Simulation summary

SCAN+rVV10 run on MgBe₂HgTe₄ [P4̄2m] (remark: doubtful: the cell and its end members may not have kept one structure) finished: mixing enthalpy with respect to P4̄3m Be₃HgTe₄ and P4̄3m Mg₃HgTe₄ = 20.34 meV/atom